{"compound": "Nd₂PtO₄", "space_group": "I4/mmm, no. 139", "method": "DFT (r2SCAN)", "volume [Å³ per atom]": 14.3}
{"compound": "scheelite-type yttrium orthovanadate", "space_group": "I4₁/a, no. 88", "method": "r2SCAN+rVV10", "calculated band gap [eV]": 3.16, "experiment": "YVO4 (I41/amd): optical gap = 4.0 eV (approximate absorption edge)"}